Simulation summary

Within MACE-MPA-0 (machine-learned potential), intermetallic V7Sn(100) [I4/mmm] (4.3 Å thick layer) is found to have a surface energy per unit area of 2.0 J/m².
Within DFT-LDA, intermetallic ScZrZn2(010) [Cmcm] (14.0 Å thick layer) (remark: doubtful: it includes the strain energy of another functional's geometry) is found to have a surface energy per unit area of 1.7 J/m².
Within EAM (force field), intermetallic Zr3Ag5(110) [P4/mmm] (4.7 Å thick layer) is found to have a surface energy per unit area of 1.1 J/m².
intermetallic Ag4Zn2Ga5(001) [C2/m] (18.9 Å thick layer) was studied in DFT (PBEsol), where its surface energy per unit area equals 1.0 J/m².